First-principles data

compound & case & functional & remark & result \\
\hline
Cl loss from TaCl$_{5}$* to give TaCl$_{4}$* and Cl* on the Si-terminated (10$\bar{1}$2) facet of TaSi$_{2}$ already carrying 11.8 Si adatoms per nm² & periodic surface cell of 1.53 square nanometres & RPBE//rev-vdW-DF2 & the top lies below the separated reactants or products & transition-state level on the energy profile, with the gas-phase reactant as zero -0.04 eV; E$_{TS}$(covered) − E$_{TS}$(clean), both relative to the gas phase -0.22 eV \\
parallel WGe$_{2}$N$_{4}$ bilayer with the top layer sliding from AbBcBbA BcCaCcB to AbBcBbA CaAbAaC stacking & stacking sequence read from the bottom up, capital letters denote anions & optB86b-vdW & not checked against measurements & lattice parameter fixed to that of the isolated monolayer 3.009 Å; change in electrostatic potential difference across the slab (vacuum above minus vacuum below) -227.0 mV; switchable 2D sheet polarization (half the size of the change in dipole per area normal to the plane) 1.005 pC/m; interlayer shear strength 558 MPa; 2D elastic stiffness constant C$_{11}$ of the monolayer 464.2 N/m; 2D elastic stiffness constant C$_{12}$ of the monolayer 142.3 N/m \\